{"compound": "NbW2Mo", "space_group": "P2/m", "method": "DFT (r2SCAN)", "volume per atom [Å³/atom]": 16.3}